Computed values

1. film of cubic YZn(111) on cubic scandium trialuminide (111): r2SCAN+rVV10 ideal work of separation 2.37 J m-2, shortest interatomic distance across the interface 2.61 Å, contact potential difference (CPD) -0.556 eV
2. Zn0.625Cd0.375Se/MgS0.9375Te0.0625 on Zn0.75Cd0.25Se(001): HSE06 + SOC conduction band discontinuity ΔE$_c$ (positive if higher in MgS$_{0.9375}$Te$_{0.0625}$) 0.923 eV, valence band discontinuity ΔE$_v$ (positive if higher in Zn$_{0.625}$Cd$_{0.375}$Se) 0.838 eV, calculated band gap of Zn$_{0.625}$Cd$_{0.375}$Se 1.84 eV, calculated band gap of MgS$_{0.9375}$Te$_{0.0625}$ 3.61 eV